Simulation summary

## bare Ru(0001), reaction Ru(EtCp)2 → C14H17Ru* + H* (by C-H scission; Ru(EtCp)2 = bis(ethylcyclopentadienyl)ruthenium) at a full inhibitor layer of bis(dimethylamino)dimethylsilane (bound by SiMe2(NMe2)2 → SiC6H17N2* + ½ H2; 1.9 per nm²), 1.57 nm² cell
r²SCAN+rVV10 results
remark: an unconfirmed saddle; the inhibitors move aside, over an unknown barrier
q_Bader of the reacting C atom at the transition state: -0.15 e
q_Bader of the reacting H atom at the transition state: -0.04 e

## bare W(110) surface, reaction MeSH → CH3S* + H* (by C-H scission; MeSH = methanethiol), supercell area of 1.13 nm²
r²SCAN+rVV10 results
q_Bader of the reacting C atom at the transition state: -0.30 e
q_Bader of the reacting H atom at the transition state: -0.07 e